Calculated properties

O8PaPuV2 (P1) by r²SCAN+U => mean Bader basin volume (Pa) 14.8 Å³, mean Bader basin volume (Pu) 15.0 Å³, mean Bader basin volume (V) 7.7 Å³, mean Bader basin volume (O) 12.0 Å³
La4GaTeSe2 (P2/m) by r²SCAN+rVV10 => bulk modulus 63 GPa
CaRh2B2 (Fddd) by r²SCAN => field gradient Vzz (B) -1.14 ×10²¹ V/m², field gradient's asymmetry (B) 0.97, quadrupole coupling size (B) 1.12 MHz, highest NQR line (B) 0.639 MHz
HgK2Se4Zn2 (C2/m) by r²SCAN+rVV10 => energy above hull 31 meV/atom, cohesive energy 2.77 eV/atom, density 5.18 g/cm³, formation energy with spin-orbit coupling -0.905 eV/atom
Ba6Co5O15 (P1) by r²SCAN+U => elastic constant (C44) 60.4 GPa, elastic constant (C55) 60.1 GPa, elastic constant (C66) 61.8 GPa, elastic constant (C14) 10.8 GPa, elastic constant (C15) 6.3 GPa, elastic constant (C16) 8.1 GPa
YbCd (Pm-3m) by r²SCAN => interband ε2 (0.5 eV) 90, interband ε2 (0.75 eV) 54, interband ε2 (1 eV) 36, interband ε2 (1.25 eV) 16, interband ε2 (1.5 eV) 8.6, interband ε2 (2 eV) 8.8
Ca6N3H2Br (P-3m1) by r²SCAN => mean Bader basin volume (Ca) 13.7 Å³, mean Bader basin volume (N) 20.8 Å³, mean Bader basin volume (H) 16.2 Å³, mean Bader basin volume (Br) 31.7 Å³
CdMg2O6S (P-1) by r²SCAN shifted to the HSE06 gap => refractive index at 589 nm (at 53° from a) 1.69, refractive index at 589 nm (at 49° from b) 1.71, refractive index at 589 nm (at 39° from a) 1.76
F5H2Hg (P1) by r²SCAN+rVV10 shifted to the HSE06 gap => refractive index at long wavelengths 1.73, electronic permittivity 2.98, refractive index at 589 nm 1.88, birefringence at long wavelengths 0.423, birefringence at 589 nm 0.561, onset of direct absorption at 1 per μm 2.33 eV
Ba2F2O9Ti4 (C2/m) by r²SCAN => mean Bader charge (Ba) 1.67 e, mean Bader charge (Ti) 2.33 e, mean Bader charge (O) -1.22 e, mean Bader charge (F) -0.83 e
AuIn2Pd9 (P4/mmm) by r²SCAN => formation energy -0.3 eV/atom
NbPt4Zr (C2/m) by r²SCAN => plasma frequency 4.50 eV, rms Fermi velocity 6.60 ×10⁵ m/s, resistivity times mean free path 16.9 ×10⁻¹⁶ Ω m², lowest plasma frequency 4.04 eV, highest plasma frequency 4.76 eV, resistivity times mean free path along best axis 15.1 ×10⁻¹⁶ Ω m²
BrIK4O (I4mm) by r²SCAN+rVV10 shifted to the HSE06 gap => refractive index at long wavelengths 1.66, electronic permittivity 2.75, refractive index at 589 nm 1.70, birefringence at long wavelengths 0.016, birefringence at 589 nm 0.015, onset of direct absorption at 1 per μm 2.80 eV
GaTiZnZr (I-4m2) by r²SCAN => elastic constant (C11) 174 GPa, elastic constant (C12) 72.2 GPa, elastic constant (C13) 93.5 GPa, elastic constant (C33) 154 GPa, elastic constant (C44) 93.5 GPa, elastic constant (C66) 51.3 GPa
Sb2TaZr5 (I4/mcm) by r²SCAN => states at the Fermi level per eV per atom of its element (Zr 4d) 1.12, states at the Fermi level per eV per atom of its element (Ta 5d) 0.57, states at the Fermi level per eV per atom of its element (Sb 5s) 0.012, states at the Fermi level per eV per atom of its element (Sb 5p) 0.14
AgBi2InS5 (Cmc21) by r²SCAN => distance to the next valence band 0.00 eV
HfI4 (C2/c) by r²SCAN shifted to the HSE06 gap + SOC => refractive index at long wavelengths 2.30, electronic permittivity 5.28, refractive index at 589 nm 2.50, birefringence at long wavelengths 0.060, birefringence at 589 nm 0.084, onset of direct absorption at 1 per μm 2.78 eV
Al2Au6Ti (Fmmm) by r²SCAN => interband ε2 (0.5 eV) 17, interband ε2 (0.75 eV) 25, interband ε2 (1 eV) 30, interband ε2 (1.25 eV) 27, interband ε2 (1.5 eV) 28, interband ε2 (2 eV) 26
Ca4GaNbO8 (P21/c) by r²SCAN + SOC => valence spin splitting 0.00 meV, valence spin splitting coefficient α 0.00 eV Å, conduction spin splitting 0.00 meV, conduction spin splitting coefficient α 0.00 eV Å
Cl7K3V (Cm) by r²SCAN+U+rVV10 => magnetic moment 0.1 μB/atom
Pb9Rb4 (P21/m) by r²SCAN shifted to the HSE06 gap => refractive index at 589 nm (at 28° from c) 3.88, refractive index at 589 nm (along b) 4.49, refractive index at 589 nm (at 15° from a) 4.50
In3Pt2ScTi2 (Amm2) by r²SCAN => mean interband ε2 from 800 to 2500 nm 42
Pd3Sn2Se2 (R-3m) by r²SCAN => states at Fermi level with spin-orbit coupling 0.52 per eV per atom
Ag3Mg2Sc2 (R-3m) by r²SCAN => colour CIELAB (L*) 77, colour CIELAB (a*) 4, colour CIELAB (b*) 6, colour CIELAB (C*) 7